Within LAK on r2SCAN geometries, ZnO (P63mc) with F on 1.39% of the O sites (5.9×10²⁰ cm⁻³) (periodic array of neutral dopants, at the undoped r2SCAN lattice, no spin-orbit coupling) (remark: not checked against measurements) is found to have a height of the Fermi level above the conduction band bottom of 0.827 eV.

Within LAK on r2SCAN geometries, crystalline InGaZnO4 (R3m) at a substitutional W doping level of 1.4×10²¹/cm³ (In-site fraction 11.1%) (crystal with Ga and Zn in separate layers, periodic array of neutral dopants, at the undoped r2SCAN lattice, site symmetry m, no spin-orbit coupling) (remark: not checked against measurements; dopant states pin the Fermi level, so the carrier count is an estimate) is found to have an E_F − E_C (rigid-band approximation, undoped host at the same electron concentration) of 0.750 eV and a DOS(E_F) of the pristine host under equivalent rigid-band electron doping of 1.1e+21 per eV per cm³.

Within r2SCAN, ZnO (hexagonal, P63mc) with 6.25% I occupancy on the O site (2.6×10²¹ cm⁻³) (periodic array of neutral dopants, at the undoped r2SCAN lattice, no spin-orbit coupling) (remark: not checked against measurements) is found to have a Fermi level referenced to the CBM in the charged, jellium-compensated undoped cell with as many conduction electrons of 1.785 eV.

bulk Ge (Fd-3m) containing Sb_Ge defects at a site fraction of 1.85% (8.1×10²⁰ cm⁻³) (periodic array of neutral dopants, at the undoped r2SCAN lattice, no spin-orbit coupling, conduction band edge taken at L) was studied in HSE06 on r2SCAN geometries (remark: not checked against measurements; the sampled k-points may miss some valleys), where its height of the Fermi level above the conduction band bottom equals 0.428 eV.

Within LAK on r2SCAN geometries, As-doped 4H-SiC (P6₃mc, 1.0×10²¹ cm⁻³, 2.08% of C sites substituted) (periodic array of neutral dopants, site beside 4 Si (hexagonal), at the undoped r2SCAN lattice, site symmetry 3m, no spin-orbit coupling) (remark: not checked against measurements; another form is close in energy, and other methods may prefer it; the Fermi level is uncertain) is found to have a height of the Fermi level above the conduction band bottom of 0.297 eV.

Within LAK on r2SCAN geometries, 3C-SiC (F-43m) with Bi on 3.12% of the Si sites (1.5×10²¹ cm⁻³) (periodic array of neutral dopants, at the undoped r2SCAN lattice, no spin-orbit coupling) (remark: not checked against measurements) is found to have a Fermi level referenced to the CBM in the charged, jellium-compensated undoped cell with as many conduction electrons of 0.631 eV.

Within HSE06 on r2SCAN geometries, GaAs:Se (F-43m, N_Se = 6.9×10²⁰ cm⁻³, 3.12% of As sites) (periodic array of neutral dopants, at the undoped r2SCAN lattice, no spin-orbit coupling) (remark: not checked against measurements; the sampled k-points may miss some valleys) is found to have a height of the Fermi level above the conduction band bottom of 0.748 eV.

InGaZnO4 (R3m) with Si on 4% of the In sites (4.9×10²⁰ cm⁻³) (crystal with Ga and Zn in separate layers, periodic array of neutral dopants, at the undoped r2SCAN lattice, no spin-orbit coupling) was studied in TASK on r2SCAN geometries (remark: not checked against measurements), where its height of the Fermi level above the conduction band bottom equals 0.711 eV.

Within r2SCAN, ZnO (hexagonal, P63mc) with 2.78% In occupancy on the Zn site (1.2×10²¹ cm⁻³) (periodic array of neutral dopants, at the undoped r2SCAN lattice, no spin-orbit coupling) (remark: not checked against measurements) is found to have a Fermi level referenced to the CBM in the charged, jellium-compensated undoped cell with as many conduction electrons of 1.222 eV.

Within LAK on r2SCAN geometries, SnO2 (P42/mnm) with F on 2.08% of the O sites (1.1×10²¹ cm⁻³) (periodic array of neutral dopants, at the undoped r2SCAN lattice, no spin-orbit coupling) (remark: not checked against measurements) is found to have an E_F − E_C (rigid-band approximation, undoped host at the same electron concentration) of 1.250 eV and a DOS(E_F) of the pristine host under equivalent rigid-band electron doping of 1.8e+21 per eV per cm³.

crystalline InGaZnO4 (R3m) at a substitutional Sn doping level of 3.1×10²¹/cm³ (Ga-site fraction 25%) (crystal with Ga and Zn in separate layers, periodic array of neutral dopants, at the undoped r2SCAN lattice, no spin-orbit coupling) was studied in HSE06 on r2SCAN geometries (remark: not checked against measurements), where its Fermi level referenced to the CBM in the charged, jellium-compensated undoped cell with as many conduction electrons equals 2.116 eV.

Within r2SCAN, bulk Si (Fd-3m) containing Sb_Si defects at a site fraction of 0.463% (2.3×10²⁰ cm⁻³) (periodic array of neutral dopants, at the undoped r2SCAN lattice, no spin-orbit coupling) (remark: not checked against measurements) is found to have an E_F − E_C (rigid-band approximation, undoped host at the same electron concentration) of 0.120 eV and a DOS(E_F) of the pristine host under equivalent rigid-band electron doping of 3.1e+21 per eV per cm³.

ZnO (hexagonal, P63mc) with 6.25% Lu occupancy on the Zn site (2.6×10²¹ cm⁻³) (periodic array of neutral dopants, at the undoped r2SCAN lattice, no spin-orbit coupling) was studied in LAK on r2SCAN geometries (remark: not checked against measurements), where its Fermi level referenced to the CBM in the charged, jellium-compensated undoped cell with as many conduction electrons equals 1.746 eV.

Within TASK on r2SCAN geometries, heavily bismuth-doped 3C-SiC (F-43m) with 1.56% silicon-site substitution (7.6×10²⁰ cm⁻³) (periodic array of neutral dopants, at the undoped r2SCAN lattice, no spin-orbit coupling) (remark: not checked against measurements) is found to have a height of the Fermi level above the conduction band bottom of 0.441 eV.

Ge (Fd-3m) with P on 1.56% of the Ge sites (6.8×10²⁰ cm⁻³) (periodic array of neutral dopants, at the undoped r2SCAN lattice, no spin-orbit coupling, conduction band edge taken at L) was studied in LAK on r2SCAN geometries (remark: not checked against measurements; the sampled k-points may miss some valleys), where its height of the Fermi level above the conduction band bottom equals 0.341 eV.

Within HSE06 on r2SCAN geometries, 4H-SiC (P63mc) with P on 1.56% of the C sites (7.6×10²⁰ cm⁻³) (periodic array of neutral dopants, site beside 4 Si (hexagonal), at the undoped r2SCAN lattice, site symmetry 3m, no spin-orbit coupling) (remark: not checked against measurements; another form is close in energy, and other methods may prefer it) is found to have a height of the Fermi level above the conduction band bottom of 0.302 eV.